Computed values

a free-standing (100) film of 6 cation layers cut from polar orthorhombic (Pca21) ZrO2, polar axis c, 1×2 cell, bare, doped with 1 Hf for Zr per 51 Å² cell, dopants in the second cation layer
functional: r2SCAN+rVV10
remark: this method missed its lab check; the doped film is only metastable; the doped film is only metastable with the dopants in the middle
segregation energy from the film's middle (negative if favorable): 0.014 eV per Hf